DFT results

1. PdGaSb [F-43m]: r2SCAN elastic constant (C11) 117 GPa, elastic constant (C12) 89.7 GPa, elastic constant (C44) 16.6 GPa
2. intermetallic HfNbMo₁₄ [Cmmm, No. 65]: r2SCAN energy of formation -0.04 eV per atom
3. MnTi5N6 [C2/m]: r2SCAN largest spin moment within a sphere 3.74 μB
4. AuGe₄Te₅ [I4/mmm, No. 139]: r2SCAN+rVV10 interband ε2 (0.5 eV) 67, interband ε2 (0.75 eV) 62, interband ε2 (1 eV) 71, interband ε2 (1.25 eV) 109, interband ε2 (1.5 eV) 91, interband ε2 (2 eV) 33
5. potassium mercury zinc fluoride K₂HgZnF₆ [Fm3̄m, No. 225]: r2SCAN volume 15.6 Å³ per atom
6. intermetallic Ba₂Pt₆GaAl [R3̄m, No. 166]: r2SCAN resistivity times mean free path along worst axis 186 ×10⁻¹⁶ Ω m²
7. intermetallic ScFeCo₂ [R3̄m, No. 166]: r2SCAN resistivity times mean free path along worst axis 20.5 ×10⁻¹⁶ Ω m², spin polarisation of current 42 %
8. sodium lanthanum neptunium oxide Na₂LaNpO₆ [P2₁/c, No. 14]: r2SCAN shifted to the HSE06 gap onset of direct absorption at 1 per μm 4.08 eV, calculated onset above band gap 0.94 eV, onset of direct absorption at 10 per μm 4.21 eV, direct absorption at 589 nm 0.00 per μm, efficiency of an ideal solar cell 0.5 μm thick by direct absorption 1.5 %